Simulation summary

formula, space group, case, method, remark, result
monoclinic magnesium zinc cadmium sulfide Mg4ZnCdS6, #12, under 20 GPa pressure, r²SCAN, -, lowest optical phonon at the zone centre (negative if imaginary) 93.02 cm⁻¹; mean electronic relative permittivity 5.878; long-wavelength refractive index (mean over directions) 2.424
Ag2CO3, P21/m, at 4 GPa, PET-OMAD-S (machine-learned potential), -, bulk modulus 99 GPa
monoclinic Sr4P2ClBr, #10, -, r²SCAN, doubtful, hole mass (harmonic mean over directions) 0.979 m_e
tetragonal Sn-Au-Ag-In compound SnAuAgIn, #119, -, LDA, doubtful, mean Fermi velocity 9.497 10⁵ m/s